{"compound": "Gd₂CICl", "space_group": "P3m1", "method": "r2SCAN+rVV10", "computed VBM–CBM gap [eV]": 0.78}
{"compound": "Nb₂CCl₂", "space_group": "R3̄m", "method": "hybrid DFT (HSE06)", "computed VBM–CBM gap [eV]": 0.00, "experiment": "Nb2CCl2 (MXene): band gap 0 eV (a metal, no gap)"}